- cubic ZrN (space group #225), scandium diffusion by exchange with a vacancy, Zr-site species + V_Zr pair, chemical-potential range cut off by elemental precipitation or spontaneous vacancies, stability against other compounds not imposed: optB86b-vdW on r²SCAN geometries (remark: the same calculation in r2SCAN missed its lab check; diffusion in real samples may be far faster) activation energy of diffusion with equilibrium vacancies (Zr-rich) 7.27 eV, activation energy of diffusion with equilibrium vacancies (N-rich) 4.45 eV
- CoSi2 (space group Fm-3m), randomly placed interstitial C atoms, 5.8 per 100 lattice sites, begun on the site that a DFT search chose: LDA on PBEsol geometries (remark: the interstitials may not be on their most stable site) change in energy per interstitial (if begun instead on the site that a learned potential chose) 0.24 eV, change in energy per interstitial (if begun instead near sites of Co, with those atoms pushed between the sites) 0.19 eV
- HfZrO4 (space group #7), Y(Hf)-Al(Hf) associate, polar orthorhombic phase, Hf and Zr in alternate (001) planes, charge -1, spin 1/2, about C1 symmetry, nucleus: Zr with 7 O at 2.06 to 2.33 Å, 3.62 Å from the atom with the most spin: HSE06 (remark: this charge is never the stable one; the isotropic part lacks core polarization) axial ⁹¹Zr hyperfine coupling b (A∥ = a + 2b) -0.44 MHz
- bare Cu2O (111) substrate, C atom (bonded to H and 2 C; one of 3 alike) of intact adsorbed pyridine, 0.81 nm⁻² coverage: HSE06 ΔSCF on r²SCAN+rVV10 geometries (remark: not checked against measurements; another termination may be more stable; the surface is metastable, as it has a lower form; includes a rearrangement of the slab; less sure, as electrons probably drifted into a level that the hole pulls down) core-level C 1s binding-energy shift (relative to C bonded to H and 2 C in gaseous pyridine, a mean over 3 such atoms) 0.13 eV
- NiCp(NO) adsorbed on Ni/Si-terminated NiSi(111) precovered with 2.6 Si per nm², A = 1.16 nm²: rev-vdW-DF2 (remark: an adsorbed state may be short-lived) net Bader charge on the adsorbate -1.93 e, work function change on adsorption -0.42 eV, highest harmonic wavenumber of the adsorbate 3158 cm-1
- In-substituted m-phase HfO2 (P21/c) with an In cation fraction of 6.25% and a compensating O-vacancy fraction of 1.56%, in-plane lattice fixed to the polar phase's (111) plane at -2% biaxial strain, most stable orientation of this phase, one Hf30In2O63 special quasirandom structure: HSE06 on r²SCAN+rVV10 geometries (remark: not checked against measurements; the monoclinic phase is strongly distorted) energy relative to the polar Pca21 film -24.7 meV per formula unit
- Cl-terminated Ge(001)-(2×1), reaction Si2H6(g) + Cl* → SiH3* + SiH3Cl(g) (exchange with a surface group; the two bonds swap partners) at a surface Ge atom, surface supercell of 2.56 nm²: r²SCAN+rVV10 (remark: not checked against measurements) activation barrier (from the adsorbed state) 1.89 eV, transition-state energy (relative to the separated reactants) 1.67 eV, reverse barrier (from the adsorbed products) 2.55 eV, overall barrier (largest rise from any state to a later one, desorption included) 1.89 eV
- gas-phase dissociation La(NH2)(OiPr)2 → La(OiPr)2 + NH2: B2GP-PLYP-D3(BJ)//ωB97X-D3(BJ) (remark: not checked against measurements) bond dissociation energy at 0 K 3.78 eV
- 4H-SiC, Au(Si), 4H polytype, charge +1, spin 1, on the hexagonal site of Si, about Cs symmetry, nucleus: C with 4 Si at 1.88 to 1.89 Å, 2.92 Å from the atom with the most spin: r²SCAN on HSE06 geometries (remark: the ground state is unsure) net spin on the atom (in its Voronoi cell) 0.033 electrons
- rutile TiO2 supercell (16 formula units) with 1 Ce substituting for Ti, stress-free, space group Cm, the ideal rutile cell's axes a ≤ b: PBEsol on r²SCAN+rVV10 geometries (remark: not checked against measurements; the rutile cell can't hold a distortion that may lower it) mean Born effective charge of O along a -3.04 e, mean Born effective charge of O along b -3.05 e, mean Born effective charge of O along c -3.73 e
- copper (111) (clean starting surface, added oxygen coverage 1.5 nm⁻²), recoil ejection of O from the surface, topmost O, bonded to 3 Cu atoms of the slab, initial velocity along the outward normal, 0.66 nm² supercell, T = 0 K: RPBE on r²SCAN geometries (remark: the same calculation in r2SCAN missed its lab check on differences between elements' cohesive energies) frozen-atom removal energy (to take neutral O far away with every atom frozen) 4.19 eV
- hexagonal V2AlC (space group #194), Pt(V): optB86b-vdW on r²SCAN geometries (remark: not checked against measurements) solution energy (against bulk Pt and bulk V) 1.77 eV
- the gas-phase ligand exchange Mo(N(CH3)2)4 + AlH3 → MoH(N(CH3)2)3 + AlH2(N(CH3)2): ωB97X-D3(BJ) Mo-H distance (new bond in the first product) 1.69 Å, Mo-H Mayer bond order (new bond in the first product) 0.92, Hirshfeld charge on the Mo in the first product 0.62 e, Al-N distance (new bond in the second product) 1.77 Å, Al-N Mayer bond order (new bond in the second product) 1.20, Hirshfeld charge on the Al in the second product 0.49 e
- HF2⁻ attack on a Ti(OH)3-OTi(OH)3 cluster representing TiO2 with Ti–O bond rupture in aqueous medium, 1 additional explicit water molecule(s), 1 M etchant, pathway starting with coordination of the new group to the metal: ωB97M-V/SMD//B3LYP-D4 (remark: this method missed its lab check; the metal has fewer neighbors than in many solids, so may react far more easily than its film; the metal may hold too few waters; with so few waters the barrier may be far off; ωB97M-V's barriers on metals are below measured ones; forms with a further bridge, which can be much lower, were left out) gas-phase electronic part of the Gibbs energy barrier at 25 °C 55.7 kJ/mol, continuum solvation part of the Gibbs energy barrier at 25 °C -19.5 kJ/mol, zero-point part of the Gibbs energy barrier at 25 °C 2.1 kJ/mol, thermal enthalpy part of the Gibbs energy barrier at 25 °C -4.3 kJ/mol, entropic (-TΔS) part of the Gibbs energy barrier at 25 °C 10.3 kJ/mol
- bare TiN(100), Ti atom (in C9H21O3Ti; bonded to 3 O, and to N of the surface) of the adsorbed product of the step Ti(OiPr)4 → Ti(OiPr)3* + OiPr*, coverage 0.86 per nm²: PBEsol ΔSCF on r²SCAN+rVV10 geometries (remark: its lab check passed, but had no case like this; not fully relaxed in its magnetic state; its calibration, in a metal, may not carry over; the product may have lower forms; less sure for a transition metal in a compound) core-level Ti 2p3/2 binding energy (from the Fermi level, calibrated to one measured line) 454.80 eV
- amorphous oxide of Ga and Zn in the atomic ratio 1:2, O atom (bonded to 1 Ga and 3 Zn; to 3 Zn without the defect; 3.99 Å from the defect) at an O vacancy with one H 3.9 Å away (charge -1; as H on metal; the missing O was bonded to 1 Ga and 3 Zn; the metals nearest to the vacant site are Zn at 1.5 Å, Zn at 1.6 Å, Zn at 1.8 Å, Zn at 2.0 Å and Zn at 3.3 Å): HSE06 on r²SCAN geometries (remark: such values missed their lab check; a learned potential made the glass; metals trap two of the electrons, and in HSE06 such forms are almost never as stable as charge +1) quadrupole coupling C_Q of ¹⁷O 2.74 MHz